Simulation summary

Within PET-OMat-S (machine-learned potential), the Pb_In defect in InP (#119) (under -0.5% of biaxial strain in the (001) plane, 1 in 16) is found to have a substitution energy of 1.2 eV.
In substituting for Pd (9-fold site) in MgCePd (P-62m) (1 in 9) was studied in SevenNet-l3i5 (machine-learned potential), where its substitution energy equals 0.9 eV.
Within DFT-PBE, In substituting for Si (site 6 of 6) in SiGe (P1) (1 in 24) (remark: doubtful) is found to have a substitution energy of 0.9 eV.
Within MACE-MPA-0 (machine-learned potential), the Ti_Sb defect (site 2 of 3) in GeBiSb3Se7 (#156) (1 in 12) (remark: doubtful: it includes the strain energy of another functional's geometry) is found to have a substitution energy of -1.9 eV.
Within DFT-PBE, the O_N defect (next to 3 Al and 3 Sc) in AlScYN3 (#156) (1 in 12) is found to have a substitution energy of -2.8 eV.
Within PET-OMat-S (machine-learned potential), B substituting for Zn in kesterite Cu2ZnGeSe4 (1 in 4) is found to have a substitution energy of 2.3 eV.
Within DFT-PBE, the As_Se defect in CdPbSeTe (#160) (1 in 7) (remark: doubtful: it includes the strain energy of another functional's geometry) is found to have a substitution energy of 1.4 eV.
The Si_P defect in PAsO4 (#62) (1 in 8) was studied in r²SCAN+rVV10 (remark: doubtful: it includes the strain energy of another functional's geometry), where its substitution energy equals 0.9 eV.
The Si_Al defect in AlInO3 (#161) (1 in 8) was studied in PET-OMat-S (machine-learned potential), where its substitution energy equals 2.1 eV.
Within PBE+D3(BJ), the P_S defect (site 2 of 3) in WNbS3Te (#156) (1 in 12) is found to have a substitution energy of 1.7 eV.
The Si_P defect in Y2PCl3 (#123) (1 in 4) was studied in DFT (LDA) (remark: doubtful: it includes the strain energy of another functional's geometry), where its substitution energy equals 1.9 eV.
Within PET-OMat-S (machine-learned potential), the S_Se defect in ZnCd2SeTe2 (#156) (1 in 4) is found to have a substitution energy of 0.0 eV.
The La_Y defect (site 2 of 2) in NbTaY2O8 (#5) (1 in 4) was studied in DFT-PBE, where its substitution energy equals 0.4 eV.
I substituting for S in HfSTe (P3m1) (1 in 9) was studied in PBE+D3(BJ), where its substitution energy equals 1.1 eV.
The Ni_Co defect in HfCo2Si2 (#139) (1 in 10) was studied in MACE-MPA-0 (machine-learned potential), where its substitution energy equals 0.0 eV.
Within DFT (LDA), P substituting for N in Hf2Mo2CN (Cmmm) (1 in 4) (remark: doubtful: it includes the strain energy of another functional's geometry) is found to have a substitution energy of 4.1 eV.
Within rVV10, Ti substituting for Zr (site 2 of 2) in HfZr3O8 (Amm2) (1 in 6) (remark: doubtful: it includes the strain energy of another functional's geometry) is found to have a substitution energy of 1.4 eV.
Within rSCAN, the Sb_Se defect (site 5 of 7) in Al8Se7S (#6) (1 in 14) (remark: doubtful: it includes the strain energy of another functional's geometry) is found to have a substitution energy of 3.0 eV.
Within DFT (LDA), the Mg_Al defect in hcp Al (#194) (1 in 48) (remark: doubtful: it includes the strain energy of another functional's geometry) is found to have a substitution energy of 0.1 eV.
Within PET-MAD-S 1.6 (machine-learned potential), the Si_P defect in Ga3In3P2As4 (#3) (1 in 4) is found to have a substitution energy of 1.4 eV.
Hf-site vanadium in Ti3Hf (#123) (1 in 8) was studied in DFT-PBE, where its substitution energy equals 0.3 eV.
Within PET-MAD-S 1.6+D3(BJ) (machine-learned potential), the P_Se defect in zincblende CdSe (1 in 16) is found to have a substitution energy of 1.9 eV.
Within DFT-PBE, Pt substituting for Ru in LaRu2Si2 (I4/mmm) (1 in 10) is found to have a substitution energy of -0.7 eV.
Within PBE+D3(BJ), As substituting for Te in TaTe2 (P63/mmc) (1 in 16) (remark: doubtful: the cells may differ in a second way, such as a distortion that only some of them made, so their differences needn't come from the stated change) is found to have a substitution energy of 0.6 eV.
Within DFT (r2SCAN), the Ti_Ta defect in TaLi2SbO6 (#146) (1 in 4) is found to have a substitution energy of 2.6 eV.
Within DFT-PBE, the Ga_Sn defect in SnSi2C3 (#156) (1 in 4) is found to have a substitution energy of -0.9 eV.
Within PET-OMat-S+D3(BJ) (machine-learned potential), the S_Cl defect (next to 2 K and 4 Rb) in RbK2Cl3 (#139) (1 in 15) is found to have a substitution energy of 3.3 eV.
Within PET-OMat-S (machine-learned potential), the Lu_Ca defect in CaCsCl3 (#65) (under -1.5% of biaxial strain in the (110) plane (on the ordered crystal's own axes), 1 in 6) is found to have a substitution energy of 1.1 eV.
Within DFT-PBE, the Bi_Sr defect in ZnSr2N2 (#139) (1 in 10) (remark: doubtful: it includes the strain energy of another functional's geometry) is found to have a substitution energy of 3.0 eV.
Within DFT-PBEsol, the Ag_Pb defect in SnPbSTe (#160) (1 in 7) (remark: doubtful) is found to have a substitution energy of 1.0 eV.
Sb substituting for Ge in Ca4GeN4 (P21/c) (1 in 4) was studied in DFT-PBEsol, where its substitution energy equals 2.3 eV.
The Y_Hf defect (site 2 of 2) in ZrHf3O8 (#25) (1 in 6) was studied in SevenNet-0 (machine-learned potential), where its substitution energy equals 2.1 eV.